When a (110)-oriented surface of Cu2 Pd1 Y3 (P4/mmm, no. 123) (film thickness 9.7 Å) is calculated with mBEEF, the density of states within about 0.2 eV of the Fermi level is 0.825 states/eV per atom.

When As2 S1 Sc3 (Immm, no. 71) is calculated with mBEEF, the density of states within about 0.2 eV of the Fermi level is 0.292 states/eV per atom.

When the (11-20) surface of Ta4SnC2As (P-6m2) (8.1 Å film) is calculated with GGA-PBEsol (remark: doubtful), the density of states within about 0.2 eV of the Fermi level is 0.574 states/eV per atom.

We ran GGA-PBEsol on a (010)-oriented surface of Al5 Cu1 Pt1 Sr1 (Imm2, no. 44) (film thickness 14.6 Å) and found that its density of states within about 0.2 eV of the Fermi level is 0.322 states/eV per atom.

When Co1 H3 Sc1 (Cmcm, no. 63) is calculated with LDA, the density of states within about 0.2 eV of the Fermi level is 0.233 states/eV per atom.

We ran GGA-PBEsol on a (010)-oriented surface of B2 Co1 Nb1 (Pnma, no. 62) (film thickness 4.7 Å) and found that its density of states within about 0.2 eV of the Fermi level is 0.836 states/eV per atom.

When a (010)-oriented surface of Mo1 Si1 Zr1 (Pnma, no. 62) (film thickness 3.5 Å) is calculated with mBEEF, the density of states within about 0.2 eV of the Fermi level is 0.682 states/eV per atom.

When a (101)-oriented surface of Cu2 Ga1 La2 (P4/mbm, no. 127) (film thickness 7.0 Å) is calculated with HSE06, the density of states within about 0.2 eV of the Fermi level is 0.561 states/eV per atom.

When the (311) surface of Ta (Im-3m) (5.4 Å film) is calculated with HSE06, the density of states within about 0.2 eV of the Fermi level is 0.804 states/eV per atom.

We ran GGA-PBEsol on La2 Ni3 Si2 (C2/m, no. 12) and found that its density of states within about 0.2 eV of the Fermi level is 0.707 states/eV per atom.

We ran GGA-PBEsol on a (10-10) film of Ge1 In2 La3 (film thickness ~9 Å, plane indexed on the ordered lattice) and found that its density of states within about 0.2 eV of the Fermi level is 1.026 states/eV per atom.

We ran LDA on In3 Mg3 Pt2 Rh1 (P-62m, no. 189) and found that its density of states within about 0.2 eV of the Fermi level is 0.496 states/eV per atom.

We ran rev-vdW-DF2 on a (100)-oriented surface of Al2 Sn2 Sr3 (Immm, no. 71) (film thickness 11.1 Å) and found that its density of states within about 0.2 eV of the Fermi level is 0.771 states/eV per atom.

When a (001) film of Ag1 Fe2 S3 (thickness: approx. 11 Å) is calculated with GGA-PBEsol, the density of states within about 0.2 eV of the Fermi level is 0.725 states/eV per atom, the spin polarisation near the Fermi level is -5.17 % and the largest spin moment on one atom is 2.180 μB.

We ran GGA-PBEsol on a (101)-oriented surface of Rh1 Ru1 Zr4 (P4/mmm, no. 123) (film thickness 9.4 Å) and found that its density of states within about 0.2 eV of the Fermi level is 0.841 states/eV per atom.

When the (010) surface of Sc2MnFeCGe2 (Cm) (3.7 Å film) is calculated with BLYP, the density of states within about 0.2 eV of the Fermi level is 0.668 states/eV per atom, the spin polarisation near the Fermi level is -4.26 % and the largest spin moment on one atom is 1.793 μB.

We ran r²SCAN+SOC on a (010)-oriented surface of Mo5 Nb1 Ti1 (Fmm2, no. 42) (film thickness 11.2 Å) and found that its density of states within about 0.2 eV of the Fermi level is 0.894 states/eV per atom.

When Al1 Er1 Ni1 (P-62m, no. 189) is calculated with BEEF-vdW, the density of states within about 0.2 eV of the Fermi level is 1.818 states/eV per atom, the spin polarisation near the Fermi level is -64.91 % and the largest spin moment on one atom is 2.546 μB.

When a (100) film of YRh2Ga2 (about 8 Å thick (on the ordered crystal's own axes)) is calculated with OFR2, the density of states within about 0.2 eV of the Fermi level is 0.484 states/eV per atom.

When a (110)-oriented surface of Ag7 Au2 Ga2 (C2/m, no. 12) (film thickness 13.9 Å) is calculated with GGA-PBEsol, the density of states within about 0.2 eV of the Fermi level is 0.334 states/eV per atom.

When the (10-10) surface of Ti2Al (P-62m) (17.3 Å film) is calculated with GGA-PBEsol, the density of states within about 0.2 eV of the Fermi level is 0.798 states/eV per atom.

When a (11-20)-oriented surface of Cu1 Mo1 Ni1 (P-6m2, no. 187) (film thickness 6.1 Å) is calculated with LDA, the density of states within about 0.2 eV of the Fermi level is 1.261 states/eV per atom.

We ran GGA-PBEsol on Al5 Ni2 Ru1 Ti2 (P4/mmm, no. 123) and found that its density of states within about 0.2 eV of the Fermi level is 0.609 states/eV per atom.

When a (11-20)-oriented surface of C1 Cr1 Ti1 (R3m, no. 160) (film thickness 7.4 Å) is calculated with HSE06, the density of states within about 0.2 eV of the Fermi level is 0.399 states/eV per atom.